Task: estimate the r²SCAN on HSE06 geometries result for an Al-on-Zr substitution complexed with a Ti-on-Hf substitution in hafnium zirconate (HfZrO4) (No. 7) (polar orthorhombic phase, Hf and Zr in alternate (001) planes, charge 0, spin 1/2, about C1 symmetry, nucleus: Zr with 7 O at 2.03 to 2.46 Å, 2.46 Å from the atom with the most spin) (remark: a lower, rearranged state exists; the isotropic part lacks core polarization; in a test radical the isotropic part was over 25% off the all-electron value).
Answer: ⁹¹Zr dipolar hyperfine term T (A∥ = a_iso + 2T) -0.23 MHz

Task: estimate the r²SCAN on HSE06 geometries result for a Ga-vacancy complex in germanium-I (at the measured lattice, charge -2, spin 1/2, about Cs symmetry, nucleus: Ge with 3 Ge at 2.49 to 2.52 Å, with the most spin, mean of 2 alike) (remark: probably depends on the cell's size; sensitive to the k-mesh).
Answer: site spin magnetisation (Voronoi-cell integration) 0.153 electrons

Q: What does B3LYP-D4/C-PCM give for the sixth transition state in the aqueous cleavage of the Si-N bond of Si(CH3)(NH2)2-NHSiH3 (a cluster model of SiCN) by H2F3⁻ (3 further explicit waters, etchant at 1 mol/L, associative path; at this point: Si-N breaks)?
A: The silicon–nitrogen separation along the bond to the leaving group is 2.626 angstrom and the imaginary-mode frequency ν_i (magnitude) is 95 1/cm.

Q: What does HSE06 on r²SCAN+rVV10 geometries give for tetragonal (P42/nmc) HfO2 with N on 3.12% of the anion sites and compensating vacancies on 1.56% of the O sites (clamped to the polar phase's (111) plane at 0% biaxial strain, in its own lowest orientation, Hf32O61N2 cell) (remark: the same calculation in r2SCAN+rVV10 missed its lab check; the tetragonal cell is distorted, and is tetragonal only on average)?
A: The energy above the polar Pca2_1 film is 51.1 meV per formula unit.